- Ca<sub>2</sub>In<sub>2</sub>Bi<sub>3</sub> [C2/m]: HSE06 hybrid DFT (remark: doubtful: it includes the strain energy of another functional's geometry) formation energy per atom -0.5 eV atom⁻¹
- MgZn<sub>2</sub>O<sub>3</sub> [P-3m1]: MACE-MPA-0 (machine-learned potential) formation energy per atom -1.9 eV atom⁻¹
- In<sub>6</sub>N<sub>3</sub>PAs<sub>2</sub> [P31m]: N12 (remark: doubtful: it includes the strain energy of another functional's geometry) formation energy per atom 0.2 eV atom⁻¹
- ZnBi<sub>2</sub>F<sub>8</sub> [C2/m]: DFT (PBEsol) formation energy per atom -2.4 eV atom⁻¹